Simulation summary

Task: estimate the r2SCAN shifted to the HSE06 gap result for Rb3KOs2O8 [P-3m1].
Answer: refractive index at long wavelengths 1.81, electronic permittivity 3.26, refractive index at 589 nm 1.88, birefringence at long wavelengths 0.064, birefringence at 589 nm 0.065 and onset of direct absorption at 1 per μm 2.55 eV

Q: What does r2SCAN+rVV10 shifted to the HSE06 gap give for Y2TeS2 [Immm, no. 71]?
A: The refractive index at long wavelengths is 2.48, the electronic permittivity is 6.14, the refractive index at 589 nm is 2.71, the birefringence at long wavelengths is 0.258, the birefringence at 589 nm is 0.391 and the Abbe number is 6.6.

Q: What does r2SCAN shifted to the HSE06 gap give for NaLi3Zn4F12 [Im-3, no. 204]?
A: The refractive index at long wavelengths is 1.45, the electronic permittivity is 2.11, the refractive index at 589 nm is 1.46, the Abbe number is 93, the onset of direct absorption at 1 per μm is 8.25 eV and the calculated onset above band gap is 1.66 eV.

Q: What does r2SCAN+U shifted to the HSE06 gap give for Sr2FeO4 [P21/c]?
A: The refractive index at long wavelengths is 2.01, the electronic permittivity is 4.03, the refractive index at 589 nm is 2.16, the birefringence at long wavelengths is 0.157, the birefringence at 589 nm is 0.213 and the onset of direct absorption at 1 per μm is 2.45 eV.

Q: What does r2SCAN+rVV10 shifted to the HSE06 gap give for CaTe2F10 [C2/c, no. 15]?
A: The refractive index at long wavelengths is 1.63, the electronic permittivity is 2.66, the refractive index at 589 nm is 1.65, the birefringence at long wavelengths is 0.057, the birefringence at 589 nm is 0.061 and the Abbe number is 49.

Task: estimate the r2SCAN shifted to the HSE06 gap result for KVSe2 [R-3m, no. 166].
Answer: refractive index at long wavelengths 2.58, electronic permittivity 6.67, refractive index at 589 nm 2.82, birefringence at long wavelengths 0.359, birefringence at 589 nm 0.621 and onset of direct absorption at 1 per μm 1.74 eV

Q: What does r2SCAN+rVV10 shifted to the HSE06 gap give for K2PrI5 [Pnma]?
A: The refractive index at long wavelengths is 2.02, the electronic permittivity is 4.08, the refractive index at 589 nm is 2.10, the birefringence at long wavelengths is 0.028, the birefringence at 589 nm is 0.034 and the Abbe number is 18.

Task: estimate the r2SCAN shifted to the HSE06 gap result for Ca5Al2As6 [Pbam, no. 55].
Answer: refractive index at long wavelengths 3.04, electronic permittivity 9.24, refractive index at 589 nm 3.43, birefringence at long wavelengths 0.250, birefringence at 589 nm 0.366 and onset of direct absorption at 1 per μm 1.51 eV